DFT results

r²SCAN predicts that Sn2Ga7In (space group Cmmm) has a colour CIELAB (L*) of 92, a colour CIELAB (a*) of 0.00, a colour CIELAB (b*) of 1 and a colour CIELAB (C*) of 1. r²SCAN gives LaPd4Cu (space group Cmmm) a colour CIELAB (L*) of 81, a colour CIELAB (a*) of 0.00, a colour CIELAB (b*) of 1 and a colour CIELAB (C*) of 1. r²SCAN gives Al7Sr2 (space group P-3m1) a colour CIELAB (L*) of 86, a colour CIELAB (a*) of 0.00, a colour CIELAB (b*) of 1 and a colour CIELAB (C*) of 1. r²SCAN predicts that Sc6As2Se3S (space group C2/m) has a colour CIELAB (L*) of 54, a colour CIELAB (a*) of 0.00, a colour CIELAB (b*) of -7 and a colour CIELAB (C*) of 7. r²SCAN gives TiSb (space group P63/mmc) a colour CIELAB (L*) of 74, a colour CIELAB (a*) of 0.00, a colour CIELAB (b*) of -2 and a colour CIELAB (C*) of 2. r²SCAN gives Al3Ba4Ge5 (space group P-6m2) a colour CIELAB (L*) of 70, a colour CIELAB (a*) of -3, a colour CIELAB (b*) of 2 and a colour CIELAB (C*) of 4. r²SCAN gives ZrScN (space group P3m1) a colour CIELAB (L*) of 72, a colour CIELAB (a*) of -1, a colour CIELAB (b*) of 8 and a colour CIELAB (C*) of 8. r²SCAN gives Al4Au3Zr2 (space group Cmce) a colour CIELAB (L*) of 75, a colour CIELAB (a*) of 0.00, a colour CIELAB (b*) of 1 and a colour CIELAB (C*) of 1. r²SCAN gives Sc4ON3 (space group Pm-3m) a colour CIELAB (L*) of 34, a colour CIELAB (a*) of -3, a colour CIELAB (b*) of -29 and a colour CIELAB (C*) of 29. r²SCAN gives Nb5SnSe8 (space group C2/m) a colour CIELAB (L*) of 72, a colour CIELAB (a*) of 1, a colour CIELAB (b*) of 9 and a colour CIELAB (C*) of 9. r²SCAN predicts that Y2Cu3AgGe4 (space group P-4m2) has a colour CIELAB (L*) of 78, a colour CIELAB (a*) of 2, a colour CIELAB (b*) of 1 and a colour CIELAB (C*) of 2. r²SCAN gives Cu3ZrGe2 (space group C2/m) a colour CIELAB (L*) of 77, a colour CIELAB (a*) of 0.00, a colour CIELAB (b*) of 2 and a colour CIELAB (C*) of 2. r²SCAN gives Cu4Ni (space group R-3m) a colour CIELAB (L*) of 85, a colour CIELAB (a*) of 0.00, a colour CIELAB (b*) of 6 and a colour CIELAB (C*) of 6. r²SCAN gives Ag2Ir2Y5 (space group Cmce) a colour CIELAB (L*) of 78, a colour CIELAB (a*) of 3, a colour CIELAB (b*) of 4 and a colour CIELAB (C*) of 5. r²SCAN gives Ta2VSb (space group Ama2) a colour CIELAB (L*) of 81, a colour CIELAB (a*) of -1, a colour CIELAB (b*) of 4 and a colour CIELAB (C*) of 4. r2SCAN+rVV10 predicts that SnAu2AgTe4 (space group I-42m) has a colour CIELAB (L*) of 59, a colour CIELAB (a*) of -2, a colour CIELAB (b*) of -8 and a colour CIELAB (C*) of 8.